DFT results

When InAl2C (space group R-3m) is calculated with DFT (r2SCAN), the mass density is 4.691 g/cm3, the average nearest-neighbor distance is 2.234 Å, the a-axis lattice constant is 3.175 Å, the unit-cell edge length c is 22.00 Å and the avg. NN distance at the In site (2 neighbors) is 2.651 Å.